Calculations on the reaction [C6H6N]* + TiI4 → I* + [C6H6N]TiI3 at a full inhibitor layer of aniline (bound by aniline → C6H6N* + ½ H2; 5.4 per nm²) on pristine Cu(111) (1.48 nm² periodic slab model) with r2SCAN+rVV10 (remark: not checked against measurements; a lower path may exist; from a constrained structure, not a true saddle) yield an apparent barrier (transition state vs. separated reactants) of 6.08 eV and an activation barrier relative to the adsorbed state of 6.55 eV.
Calculations on the reaction [C4H9S]* + ZrCp(NMe2)3 → NMe2* + [C4H9S]Zr(C5H5)(NMe2)2 (ZrCp(NMe2)3 = (cyclopentadienyl)tris(dimethylamido)zirconium) at a full inhibitor layer of butanethiol (bound by BuSH → C4H9S* + ½ H2; 6.1 per nm²) on pristine W(110) (1.48 nm² periodic slab model) with optB88-vdW//r2SCAN+rVV10 (remark: not checked against measurements; an inhibitor lifts off the surface, over an unknown barrier; from a constrained structure, not a true saddle) yield an apparent barrier (transition state vs. separated reactants) of 8.00 eV and an activation barrier relative to the adsorbed state of 8.69 eV.
With optB88-vdW//r2SCAN+rVV10, we obtain for the reaction AlHMe2 → C2H6Al* + H* (by C-H scission, on the surface's metal atoms; AlHMe2 = hydridodimethylaluminium) at a full inhibitor layer of aniline (bound by aniline → C6H6N* + ½ H2; 4.5 per nm²) on pristine TiN(100) (1.78 nm² periodic slab model) (remark: not checked against measurements; an unconfirmed saddle) an apparent barrier (transition state vs. separated reactants) of 1.92 eV, an activation barrier relative to the adsorbed state of 2.52 eV and a ΔETS, inhibited minus uninhibited surface, each at its best site of 2.39 eV.
With HSE06-D3(BJ)//r2SCAN+rVV10, we obtain for the reaction O-[C3H9Si]* + LaCp3 → O-La(C5H5)2* + [C3H9Si]C5H5 (LaCp3 = tris(cyclopentadienyl)lanthanum) at a full inhibitor layer of (dimethylamino)trimethylsilane (bound by SiMe3(NMe2) + H* → SiC3H9* + C2H7N; 2.5 per nm²), less one molecule per cell, on amorphous HfO2 with 6.7 OH/nm² (1.19 nm² periodic slab model) (remark: not checked against measurements; a spectator ligand has slipped on or left its metal; one patch of a glass that a learned potential made) an apparent barrier (transition state vs. separated reactants) of 1.07 eV and an activation barrier relative to the adsorbed state of 2.57 eV.
With ωB97M-V//r2SCAN+rVV10, we obtain for the reaction Mo(CO)6 → Mo(CO)5* + CO at a full inhibitor layer of octylphosphonic acid (bound by OctPO3H2 + OH* → PC8H18O3* + H2O; 4.1 per nm²), less one molecule per cell, on amorphous SiO2 with 4.1 OH/nm² (1.45 nm² periodic slab model) (remark: not checked against measurements; an unconfirmed saddle; one patch of a glass that a learned potential made; the reference layer relaxed to a lower form; the slab has a lower form) an apparent barrier (transition state vs. separated reactants) of 1.36 eV, an activation barrier relative to the adsorbed state of 1.90 eV and a ΔETS, inhibited minus uninhibited surface, each at its best site of 1.14 eV.
Calculations on the reaction NiCp2 → Ni(C5H5)* + C5H5* (NiCp2 = bis(cyclopentadienyl)nickel) at a full inhibitor layer of aniline (bound by aniline → C6H6N* + ½ H2; 1.9 per nm²), less one molecule per cell, on pristine Ru(0001) (1.57 nm² periodic slab model) with r2SCAN+rVV10 (remark: not checked against measurements; a higher saddle may lie on the way; from a constrained structure, not a true saddle) yield an apparent barrier (transition state vs. separated reactants) of -3.14 eV, an activation barrier relative to the adsorbed state of 0.15 eV and a ΔETS, inhibited minus uninhibited surface, each at its best site of 0.39 eV.